First-principles data

Within PET-OMat-S (machine-learned potential), HfCo2B2 (space group I4/mmm, #139) is found to have a Hill shear modulus of 159.1 GPa, a Young's modulus (Voigt–Reuss–Hill average) of 392.7 GPa, an elastic stiffness coefficient c11 of 404.0 GPa, an elastic stiffness coefficient c12 of 160.1 GPa, an elastic stiffness coefficient c13 of 171.1 GPa and an elastic stiffness coefficient c33 of 405.2 GPa.

Ag2InGaO4 (space group P-6m2, #187) was studied in GGA-PBEsol, where its Hill shear modulus equals 36.23 GPa, its Young's modulus (Voigt–Reuss–Hill average) equals 99.81 GPa, its elastic stiffness coefficient c11 equals 187.1 GPa, its elastic stiffness coefficient c12 equals 84.74 GPa and its elastic stiffness coefficient c13 equals 89.42 GPa.